Calculated properties

Compound	Case	Functional	Remark	Result
C substituting for O in a TiN(001)/monoclinic ZrO2(010)/TiN(001) stack	3.1 Å from the electrode's outer plane at interface 1, in the monoclinic ZrO2, at a site bonded to 1 Ti + 2 Zr, 9.2×10¹³ per cm²	DFT (PBEsol)	one site in one model; the defect moves or rebonds away from this site	number of electrons the electrode gains from the defect, from Bader analysis -0.55; Bader charge of the C atom -1.69 e
tetragonal (P42/nmc) ZrO2 with Al on 6.25% of the cation sites, compensating vacancies on 1.56% of the O sites and uncompensated vacancies on 3.12% of the O sites	stress-free, one quasi-random Zr30Al2O61 cell	hybrid DFT (HSE06)	the same calculation in r2SCAN+rVV10 missed its lab check	tr(ε^S)/3 (static, relative) 40.7; lowest eigenvalue of the clamped static dielectric tensor 20.2; intermediate principal static κ at fixed strain 45.9; highest principal component of the static clamped-strain permittivity 56.0
amorphous HfO2 with 6.7 OH per nm²	Cl atom (bonded to Ta) of intact adsorbed TaCl5, coverage 0.84 per nm²	r²SCAN ΔSCF on r²SCAN+rVV10 geometries	its lab check passed, but had no case like this; one small patch, and a learned potential made the glass; a bond of the surface opens	Cl 2p3/2 BE (vs. E_vac of the adsorbate-free surface, one-point calibration to experiment) 203.72 eV
W substituting for one Pd atom at a depth of 4.5 Å in Pd(111)	-	r²SCAN+rVV10 on rescaled rev-vdW-DF2 geometries	the same calculation in rev-vdW-DF2 missed its lab check on pure metals	substitutional formation energy E_form (W supplied by solid tungsten, Pd removed to solid palladium) -1.38 eV
GaP	magnesium interstitial (Mg_i), charge +2, no free-carrier scattering	HSE06 (partly with r²SCAN force constants) + T-matrix and Boltzmann transport	the same calculation in r2SCAN missed its lab check on dopants that give free carriers; the defect's scattering is probably a little low	300 K lattice thermal conductivity at a defect density of 1E17 cm-3 114 W m-1 K-1; 300 K lattice thermal conductivity at a defect density of 1E18 cm-3 112 W m-1 K-1; lattice thermal conductivity at 300 K for a defect concentration of 1 × 10¹⁹ cm⁻³ 102 W m-1 K-1; lattice thermal conductivity at 300 K for a defect concentration of 1 × 10²⁰ cm⁻³ 63.0 W m-1 K-1; κ_lat(300 K) at a defect concentration of 1×10²¹ cm⁻³ 27.8 W m-1 K-1
MoS2 monolayer with an O adatom density of 11.5 nm⁻²	reaction H2O(g) → O(surface) + H2(g), 1.40 nm² cell	rev-vdW-DF2//r²SCAN+rVV10	not checked against measurements; a rebuilt layer, which a real surface needn't reach	integral reaction energy at this coverage, averaged from zero coverage 1.22 eV
Mo-doped SnO2 (P42/mnm, 2.08% of Sn sites substituted, 5.7×10²⁰ cm⁻³)	periodic array of neutral dopants, at the undoped r2SCAN lattice, no spin-orbit coupling	TASK on r²SCAN geometries	not checked against measurements; one dopant per cell can't show mixed charge states	number of free carriers per dopant atom in the host bands 0.00
reaction Ru(cymene)(chd)* → Ru(cymene)* + chd* on Ru(0001) precovered with 5.0 H per nm²	1.59 nm² cell, chd: 1,3-cyclohexadiene, cymene: p-cymene	harmonic transition-state theory on RPBE//rev-vdW-DF2	the search may have missed a lower arrangement of the layer; the path may rise further; any barrier to entering the layer is left out; only an estimate, as no saddle converged; may be too fast, as any rise to the separated fragments isn't counted	log10 of the probability of reaction per impinging gas molecule at 300 °C, provided the layer does not block it -24.1
bare RuAl (110) substrate	O atom (bonded to W, and to Al and Ru of the surface) of intact adsorbed WOCl4, coverage 1.00 per nm²	r²SCAN ΔSCF on r²SCAN+rVV10 geometries	its lab check passed, but had no case like this; at best metastable, as a reacted form is lower	oxygen 1s electron binding energy below the Fermi level after calibration against a single experimental peak 530.79 eV
AlMe2Cl adsorbed on hydroxylated α-Al2O3(0001), with 15.3 bridging OH per nm²	coverage 0.73 per nm², intact	RPA+rSE@PBEsol//r²SCAN+rVV10	not checked against measurements; counts from the monomer, though the vapour can be largely dimers	energy of adsorption, negative when adsorption is favorable -1.87 eV
sinoite (Si2N2O)	cobalt substitutional on silicon (CoSi), in its lowest form at each charge	hybrid DFT (HSE06)	the supercell may bias an open shell's anisotropy; not checked against measurements	dE_f/dε for biaxial strain in the (001) plane, tension positive, q = 0 -105 meV/%; strain derivative of the defect formation energy under uniaxial tension along [100], charge state 0 -51 meV/%
bare Mo(110)	surface Mo atom (bonded to 10 Mo, and to Cl of the adsorbate; 0.1 Å above the adsorbate-free surface's top heavy atom; one of 3 alike) beside intact adsorbed SiCl4, coverage 0.89 per nm²	r²SCAN on r²SCAN+rVV10 geometries	at best metastable, as a reacted form is lower	atoms-in-molecules (AIM) charge on Mo in the ground state 0.04 e; Bader charge on core-ionised Mo, counting the hole's positive charge -0.39 e